First-principles data

HSE06 ΔSCF on r²SCAN+rVV10 geometries run on α-cristobalite SiO2(101) surface with 4.9 single silanol groups per nm², O atom (in a molecule with no bond to the surface; bonded to H and C; accepting an H bond from O, donating an H bond to O) of intact adsorbed hexafluoroacetylacetone (enol), coverage 0.61 × 10¹⁴ cm⁻² (remark: its lab check passed, but had no case like this) finished: core-level O 1s binding energy (from the vacuum level of the adsorbate-free surface, calibrated to one measured line) = 540.51 eV, core-level O 1s binding-energy shift (relative to the substrate's own line) = 2.56 eV
PBEsol ΔSCF on r²SCAN+rVV10 geometries run on hydroxylated (0001) surface of α-Al2O3 with a bridging OH density of 15.3 nm⁻², surface O atom (bonded to 2 Al, and to Ti of the adsorbate; accepting an H bond from O; level with the adsorbate-free surface's top heavy atom) beside the adsorbed product of the step O-H* + O-TiCl3* → (O)2TiCl2* + HCl (earlier: TiCl4 binds at O-H and loses Cl as HCl), coverage 0.73 × 10¹⁴ cm⁻² (remark: its lab check passed, but had no case like this; the product may have lower forms) finished: core-level O 1s binding energy (from the vacuum level of the adsorbate-free surface, calibrated to one measured line) = 534.48 eV, core-level O 1s binding-energy shift (relative to the substrate's own line) = 0.14 eV
r²SCAN ΔSCF on r²SCAN+rVV10 geometries run on hydroxylated m-HfO2(-111) slab with 2.3 singly coordinated and 2.3 bridge-bonded OH groups per nm² of surface, surface O atom (bonded to 3 Hf, and to Hf of the adsorbate; 1.2 Å below the adsorbate-free surface's top heavy atom) beside reacted HfCl4 (split into Cl3Hf (on Hf and O) and Cl (on Hf)), coverage 0.76 × 10¹⁴ cm⁻² (remark: its lab check passed, but had no case like this; other products may be lower) finished: core-level O 1s binding energy (from the vacuum level of the adsorbate-free surface, calibrated to one measured line) = 535.04 eV, core-level O 1s binding-energy shift (relative to the substrate's own line) = -0.17 eV, initial-state part of the O 1s shift (relative to the substrate's own line) = -0.12 eV, final-state (screening) part of the O 1s shift (relative to the substrate's own line) = -0.05 eV
PBEsol ΔSCF on r²SCAN+rVV10 geometries run on a-InGaZnO4 with OH coverage of 6.9 nm⁻², O atom (in C3H8AlO2; bonded to H and Al) of the adsorbed product of the step O-AlMe(OiPr)* + H2O → O-Al(OH)(OiPr)* + CH4 (earlier: AlMe2(OiPr) monomer binds at O-H and loses Me as CH4), coverage 0.86 × 10¹⁴ cm⁻² (remark: its lab check passed, but had no case like this; one small patch, and a learned potential made the glass; the surface is metastable, as it has a lower form; the product may have lower forms) finished: core-level O 1s binding energy (from the vacuum level of the adsorbate-free surface, calibrated to one measured line) = 536.59 eV, core-level O 1s binding-energy shift (relative to the substrate's own line) = 1.94 eV